{"compound": "Hg3SeTe2", "space_group": "P3m1, #156", "system": "(11-20) surface, slab thickness = 6.8 Å", "method": "LDA", "remark": "doubtful: it includes the strain energy of another functional's geometry", "E_surf [J m-2]": 0.37}
{"compound": "TiPdSi2", "space_group": "Pmn21, #31", "method": "PW91", "V/N [Å3/atom]": 14.8}